W (space group Pm-3n, #223), substitutional Rh atom, lowest-energy inequivalent site by r²SCAN => Bader charge on Rh -1.11 e, Rh site moment, m(Rh) 0 Bohr magnetons, Ω_rel -3.0 Å3, minimum Rh-W distance 2.82 Å
NTi (space group Fm-3m, #225), one C atom captured by the N monovacancy, C coordinated by 6 Ti by r2SCAN+rVV10 on rescaled r2SCAN geometries (remark: not checked against measurements) => ZPE-uncorrected E_bind(C_i–vacancy) with attraction taken as positive 7.25 eV, energy released when the vacancy captures an interstitial C atom (positive if exothermic, with r²SCAN zero-point correction) 7.25 eV
B-doped Σ27 (115)[1-10] symmetric tilt grain boundary in fcc Cu, areal solute density 1.0 atoms/nm² by r²SCAN (remark: this method missed its lab check; may depend on the cell's size) => E_seg at the most stable site (reference: most stable site in bulk Cu, negative = bound) -1.01 eV
Ir(hfac)(CO) + CH3CH2I → Ir(C2H5)(hfac)I(CO) (gas phase, oxidative addition), hfac: hexafluoroacetylacetonate by ωB97X-D3(BJ) => activation entropy ΔS‡ at 298 K and 1 bar for the singlet pathway from isolated reactants -183.6 J/(mol K), ZPE contribution to ΔH‡ relative to the separated reactants on the singlet surface -1.2 kJ mol⁻¹
surface reaction H2(ad) → 2 H(ad) on Mo(110) with coadsorbed PF3 (3.6 nm⁻²), 1.12 nm² of surface per periodic cell by r2SCAN+rVV10//rev-vdW-DF2 (remark: the same calculation in rev-vdW-DF2 missed its lab check on clean surfaces' barriers; it may split as it lands; the top lies below the separated reactants or products) => forward barrier E_a,fwd, referenced to the adsorbed reactant -0.05 eV
uncovered (111) face of aluminum, Cl atom (in Cl2HSi; bonded to Si) of reacted SiHCl3 (split into Cl2HSi (on Al) and Cl (on Al)), adsorption density 0.91 nm⁻² by r2SCAN on r2SCAN+rVV10 geometries (remark: other products may be lower) => Bader charge on Cl in the ground state -0.76 e, Bader charge on Cl in the core-hole state, including the charge of the hole -0.07 e, extra electrons in the adsorbate's Bader volumes with the core hole relative to the ground state (overestimate of charge transfer) 0.49
amorphous multicomponent oxide with In, Ga and Zn cations in a mole ratio of 2:3:1, In atom (bonded to 5 O; 1.96 Å from the defect) at an O vacancy (charge +2; the missing O was bonded to 4 In; nearest metals In at 2.0 Å, In at 2.3 Å, In at 2.3 Å, In at 2.4 Å and Ga at 3.8 Å) by LAK on r2SCAN geometries (remark: such values missed their lab check, which had only other elements; a learned potential made the glass; includes a lasting rearrangement of the glass; the sign means little, as η is near 1) => nuclear quadrupole interaction constant C_Q(¹¹⁵In) -144 MHz
3C-CSi, B at the C position adjacent to B at the Si position, 3C polytype, charge +1, spin 1/2, about Cs symmetry, nucleus: Si with 3 C at 1.87 to 1.90 Å and 1 B at 1.93 Å, 1.93 Å from the atom with the most spin by r2SCAN on HSE06 geometries (remark: probably depends on the cell's size) => spin density integrated over the atom's Voronoi cell 0.000 electrons
reaction CH3OH* → CH3* + OH* on Ir(211) precovered with 1.6 (MeCp) per nm², 1.82 nm² of surface per periodic cell by optB88-vdW//rev-vdW-DF2 (remark: the same calculation in rev-vdW-DF2 missed its lab check on clean surfaces' barriers; a lower path, on which other bonds change too, may exist) => forward barrier E_a,fwd, referenced to the adsorbed reactant 1.47 eV, E_a,rev (from separately adsorbed products) 2.54 eV, apparent activation energy relative to the gas-phase reactant 0.65 eV
hydroxylated α-cristobalite SiO2(101) (4.9 OH/nm², single silanols), etch step (*O)3SiF + HF(g) + H2O(g) → (*O)2SiF2 + *OH + H2O(g) (HF breaking the Si-O back bond, with H2O as the proton's relay; biaxially strained by -2%), computational cell spanning 1.57 nm² in the surface plane by HSE06-D3(BJ)//r2SCAN+rVV10 with a ωB97M-V cluster correction (remark: r2SCAN+rVV10 missed its lab check on barriers; a better way to the gas may need less) => overall energy barrier (largest increase from any state to a subsequent one, including desorption) 1.48 eV
gas-phase dissociative electron attachment e⁻ + VCpF → VCp + F⁻ by B2GP-PLYP-D3(BJ)//ωB97X-D3(BJ) (remark: not checked against measurements) => thermochemical threshold at 0 K 3.28 eV
monoclinic HfO2 (space group P21/c, #14), S at the O position adjacent to Zr at the Hf position, charge +1, spin 1/2, on the O site with 3 Hf at a mean 2.08 Å, about C1 symmetry, nucleus: O with 3 Hf at 2.08 to 2.14 Å, 2.58 Å from the atom with the most spin by DD-PBE0 on HSE06 geometries (remark: this charge is never the stable one) => isotropic ¹⁷O hyperfine constant A_iso -5.75 MHz, anisotropic ¹⁷O hyperfine coupling constant b (A∥ = a + 2b) -4.60 MHz, ¹⁷O quadrupole coupling constant -1.34 MHz, spin density integrated over the atom's Voronoi cell 0.027 electrons